crystal, method, formation energy [eV per atom], lab value
CsCl-type cesium bromide, DFT (PBE), -1.77, "formation enthalpy = -395 kJ/mol, or -2.05 eV/atom (298 K)"